Simulation summary

Within r2SCAN+rVV10, the reaction H(g) + SiH2Cl* → SiH2* + HCl(g) (abstraction by a radical) at a surface C atom on otherwise H-covered diamond(001)-2×1 (a neighbouring C bears H, 1.01 nm² cell) is found to have a net charge of the reacting Si atom from Bader analysis of the transition state of 2.44 e, a net charge of the reacting Cl atom from Bader analysis of the transition state of -0.51 e and a net charge of the reacting H atom from Bader analysis of the transition state of 0.09 e.